When a V_Ni center in Al3Ni (#62) is calculated with PBEsol + transition-state theory with r²SCAN vibrations (remark: the same calculation in r2SCAN missed its lab check on diffusion in compounds), the lg D of the migrating defect in the [010] direction (b axis), D in cm² s⁻¹, 300 °C is -20.6.
We ran PBEsol + transition-state theory with r²SCAN vibrations on a single aluminum atom adsorbed on the Al-terminated (110) facet of Al3Nb in the D022 phase (lowest-energy termination, no surface reconstruction) (remark: the same calculation in r2SCAN missed its lab check on pure metals' adatoms) and found that its base-10 logarithm of the defect diffusion coefficient (cm²/s) parallel to [-110] at 300 °C is -8.7, its log10 of the surface-layer thickness–diffusivity product for mass transport (δD, cm^3 s^-1), 100 °C, along [-110], at exact stoichiometry is -28.1, its log10 of the surface-layer thickness–diffusivity product for mass transport (δD, cm^3 s^-1), 300 °C, along [-110], at exact stoichiometry is -21.2 and its log10 of the surface-layer thickness–diffusivity product for mass transport (δD, cm^3 s^-1), 400 °C, along [-110], at exact stoichiometry is -19.3.
When the Ni adatom on Si-terminated MnP-type NiSi(101) (top atoms shifted to the lowest form found in the cut's own cell) is calculated with RPBE + transition-state theory with r²SCAN vibrations (remark: the same calculation in r2SCAN missed its lab check on pure metals' adatoms; may depend on the cell's size; this form of the face wouldn't be stable in equilibrium), the log10 of the defect diffusion coefficient in cm²/s at 300 °C perpendicular to [010] is -11.9.
We ran PBEsol + transition-state theory with r²SCAN vibrations on a V_Ca center in calcium monosilicide (CaSi) (#63) (remark: the same calculation in r2SCAN missed its lab check on diffusion in compounds) and found that its log10 of the defect diffusion coefficient along the a axis in cm²/s at 300 °C is -12.5.